NaYSiO4 (Pnma) by r²SCAN -> formation energy -3.22 eV per atom
yttrium copper gold antimonide (Y4Cu2AuSb8) (I-42m) by r2SCAN+rVV10 -> formation energy -0.75 eV per atom
vanadium gallium nitride (V2GaN) (P6_3/mmc) by r²SCAN -> formation energy -0.87 eV per atom
KGe3As3 (Pnma) by r2SCAN+rVV10 -> formation energy -0.25 eV per atom
lanthanum copper silicide (LaCuSi) (P6_3/mmc) by r²SCAN -> formation energy -0.67 eV per atom
Sr2GaGeN (P21/m) by r2SCAN+rVV10 -> formation energy -0.84 eV per atom
Zr2Pd2Au intermetallic (I4/mmm) by r²SCAN -> formation energy -0.71 eV per atom
Cu3In2GaS6 (C2) by HSE -> formation energy -0.67 eV per atom
Zn2NI (Pnma) by r2SCAN+rVV10 -> formation energy -0.35 eV per atom
Hf2NbIn (Fm-3m) by r²SCAN -> formation energy -0.09 eV per atom
zirconium thallium sulfide (Zr3TlS) (Cmcm) by r²SCAN -> formation energy -0.86 eV per atom
Ag2ZnSiTe4 (I-4) by r²SCAN -> formation energy -0.22 eV per atom
iron silicide (Fe5Si) (P-3m1) by r²SCAN -> formation energy -0.16 eV per atom
Cs2Mg2Te3 (C2/m) by r2SCAN+rVV10 -> formation energy -1.21 eV per atom
CdSbS2Cl (Pnma) by HSE06+D3 -> formation energy -0.71 eV per atom
Zr6ZnSn intermetallic (Pm-3) by r²SCAN -> formation energy -0.25 eV per atom